When CsK₂ (space group P6₃/mmc) (relaxed using the r2SCAN functional) is calculated with r2SCAN+SOC + Boltzmann transport with a constant mean free path (remark: not checked against measurements), the three-axis-averaged transverse orbital Δρ/ρ(0) at Bℓ = 100 T nm (ℓ the mean free path) is 7.4 %, the three-axis-averaged transverse orbital Δρ/ρ(0) at Bℓ = 1000 T nm (ℓ the mean free path) is 130 %, the longitudinal orbital MR ratio [ρ(B) − ρ(0)]/ρ(0) at Bℓ = 100 T nm, three-axis mean is 2.9 % and the longitudinal orbital MR ratio [ρ(B) − ρ(0)]/ρ(0) at Bℓ = 1000 T nm, three-axis mean is 34 %.

We ran HSE06 + Boltzmann transport with a constant mean free path on CsGa₇ (space group R-3m) (relaxed using the r2SCAN functional) (remark: not checked against measurements) and found that its three-axis-averaged transverse orbital Δρ/ρ(0) at Bℓ = 100 T nm (ℓ the mean free path) is 2.5 %, its three-axis-averaged transverse orbital Δρ/ρ(0) at Bℓ = 1000 T nm (ℓ the mean free path) is 82 %, its longitudinal orbital MR ratio [ρ(B) − ρ(0)]/ρ(0) at Bℓ = 100 T nm, three-axis mean is 1.1 % and its longitudinal orbital MR ratio [ρ(B) − ρ(0)]/ρ(0) at Bℓ = 1000 T nm, three-axis mean is 18 %.

We ran PBEsol + Boltzmann transport with a constant mean free path on YNiAl₂ (space group Cmcm) (structure optimized with r2SCAN, axes chosen so that b > c > a) (remark: not checked against measurements) and found that its three-axis-averaged transverse orbital Δρ/ρ(0) at Bℓ = 100 T nm (ℓ the mean free path) is 0.92 %, its three-axis-averaged transverse orbital Δρ/ρ(0) at Bℓ = 1000 T nm (ℓ the mean free path) is 24 %, its longitudinal orbital MR ratio [ρ(B) − ρ(0)]/ρ(0) at Bℓ = 100 T nm, three-axis mean is 0.32 % and its longitudinal orbital MR ratio [ρ(B) − ρ(0)]/ρ(0) at Bℓ = 1000 T nm, three-axis mean is 7.5 %.

When Mo₃NiB₃ (space group Cmcm) (crystal structure from r²SCAN, cell edges a, b, c in order of increasing length) is calculated with r2SCAN + Boltzmann transport with a constant mean free path (remark: not checked against measurements), the three-axis-averaged transverse orbital Δρ/ρ(0) at Bℓ = 100 T nm (ℓ the mean free path) is 2.2 %, the three-axis-averaged transverse orbital Δρ/ρ(0) at Bℓ = 1000 T nm (ℓ the mean free path) is 43 %, the longitudinal orbital MR ratio [ρ(B) − ρ(0)]/ρ(0) at Bℓ = 100 T nm, three-axis mean is 0.98 % and the longitudinal orbital MR ratio [ρ(B) − ρ(0)]/ρ(0) at Bℓ = 1000 T nm, three-axis mean is 18 %.

When Zr₅AlSn₃ (space group P6₃/mcm) (relaxed using the r2SCAN functional) is calculated with HSE06 + Boltzmann transport with a constant mean free path (remark: not checked against measurements), the three-axis-averaged transverse orbital Δρ/ρ(0) at Bℓ = 100 T nm (ℓ the mean free path) is 4.3 %, the three-axis-averaged transverse orbital Δρ/ρ(0) at Bℓ = 1000 T nm (ℓ the mean free path) is 84 %, the longitudinal orbital MR ratio [ρ(B) − ρ(0)]/ρ(0) at Bℓ = 100 T nm, three-axis mean is 1.7 % and the longitudinal orbital MR ratio [ρ(B) − ρ(0)]/ρ(0) at Bℓ = 1000 T nm, three-axis mean is 25 %.

We ran LAK + Boltzmann transport with a constant mean free path on LaIrSi (space group P2₁3) (relaxed using the r2SCAN functional) (remark: not checked against measurements) and found that its three-axis-averaged transverse orbital Δρ/ρ(0) at Bℓ = 100 T nm (ℓ the mean free path) is 0.75 %, its three-axis-averaged transverse orbital Δρ/ρ(0) at Bℓ = 1000 T nm (ℓ the mean free path) is 37 %, its longitudinal orbital MR ratio [ρ(B) − ρ(0)]/ρ(0) at Bℓ = 100 T nm, three-axis mean is 0.34 % and its longitudinal orbital MR ratio [ρ(B) − ρ(0)]/ρ(0) at Bℓ = 1000 T nm, three-axis mean is 8.7 %.

We ran HSE06 + Boltzmann transport with a constant mean free path on hcp Na (relaxed using the r2SCAN functional) (remark: not checked against measurements) and found that its three-axis-averaged transverse orbital Δρ/ρ(0) at Bℓ = 100 T nm (ℓ the mean free path) is 0.00 %, its three-axis-averaged transverse orbital Δρ/ρ(0) at Bℓ = 1000 T nm (ℓ the mean free path) is 0.00 %, its longitudinal orbital MR ratio [ρ(B) − ρ(0)]/ρ(0) at Bℓ = 100 T nm, three-axis mean is 0.00 % and its longitudinal orbital MR ratio [ρ(B) − ρ(0)]/ρ(0) at Bℓ = 1000 T nm, three-axis mean is 0.00 %.

When ZrCuGe (space group Pnma) (r2SCAN-optimized geometry with lattice parameters b < a < c) is calculated with r2SCAN+SOC + Boltzmann transport with a constant mean free path (remark: not checked against measurements), the three-axis-averaged transverse orbital Δρ/ρ(0) at Bℓ = 100 T nm (ℓ the mean free path) is 2.4 %, the three-axis-averaged transverse orbital Δρ/ρ(0) at Bℓ = 1000 T nm (ℓ the mean free path) is 53 %, the longitudinal orbital MR ratio [ρ(B) − ρ(0)]/ρ(0) at Bℓ = 100 T nm, three-axis mean is 0.97 % and the longitudinal orbital MR ratio [ρ(B) − ρ(0)]/ρ(0) at Bℓ = 1000 T nm, three-axis mean is 21 %.

We ran r2SCAN+SOC + Boltzmann transport with a constant mean free path on Pd₅CdP (space group P4/mmm) (relaxed using the r2SCAN functional) (remark: not checked against measurements) and found that its three-axis-averaged transverse orbital Δρ/ρ(0) at Bℓ = 100 T nm (ℓ the mean free path) is 1.3 %, its three-axis-averaged transverse orbital Δρ/ρ(0) at Bℓ = 1000 T nm (ℓ the mean free path) is 39 %, its longitudinal orbital MR ratio [ρ(B) − ρ(0)]/ρ(0) at Bℓ = 100 T nm, three-axis mean is 0.52 % and its longitudinal orbital MR ratio [ρ(B) − ρ(0)]/ρ(0) at Bℓ = 1000 T nm, three-axis mean is 12 %.

We ran PBEsol + Boltzmann transport with a constant mean free path on L12 ZrRh₃ (relaxed using the r2SCAN functional) (remark: not checked against measurements) and found that its three-axis-averaged transverse orbital Δρ/ρ(0) at Bℓ = 100 T nm (ℓ the mean free path) is 0.51 %, its three-axis-averaged transverse orbital Δρ/ρ(0) at Bℓ = 1000 T nm (ℓ the mean free path) is 19 %, its longitudinal orbital MR ratio [ρ(B) − ρ(0)]/ρ(0) at Bℓ = 100 T nm, three-axis mean is 0.19 % and its longitudinal orbital MR ratio [ρ(B) − ρ(0)]/ρ(0) at Bℓ = 1000 T nm, three-axis mean is 3.7 %.

When HfCoP (space group Pnma) (r2SCAN structure, axes b < a < c) is calculated with LAK + Boltzmann transport with a constant mean free path (remark: not checked against measurements; its Fermi surface is small, so slight doping could change this greatly), the three-axis-averaged transverse orbital Δρ/ρ(0) at Bℓ = 100 T nm (ℓ the mean free path) is 4.7 %, the three-axis-averaged transverse orbital Δρ/ρ(0) at Bℓ = 1000 T nm (ℓ the mean free path) is 160 %, the longitudinal orbital MR ratio [ρ(B) − ρ(0)]/ρ(0) at Bℓ = 100 T nm, three-axis mean is 1.0 % and the longitudinal orbital MR ratio [ρ(B) − ρ(0)]/ρ(0) at Bℓ = 1000 T nm, three-axis mean is 18 %.

We ran HSE06 + Boltzmann transport with a constant mean free path on LaNiSb (space group P6₃/mmc) (relaxed using the r2SCAN functional) (remark: not checked against measurements) and found that its three-axis-averaged transverse orbital Δρ/ρ(0) at Bℓ = 100 T nm (ℓ the mean free path) is 0.76 %, its three-axis-averaged transverse orbital Δρ/ρ(0) at Bℓ = 1000 T nm (ℓ the mean free path) is 55 %, its longitudinal orbital MR ratio [ρ(B) − ρ(0)]/ρ(0) at Bℓ = 100 T nm, three-axis mean is 0.019 % and its longitudinal orbital MR ratio [ρ(B) − ρ(0)]/ρ(0) at Bℓ = 1000 T nm, three-axis mean is 0.75 %.